DFT results

Formula	Symmetry	Theory	Calculated absorber energy bandgap (Eg) in the photodiode [eV]
In4Sc2Na3K3O12	P-3m1, #164	HSE06, with r2SCAN's spin-orbit correction	3.83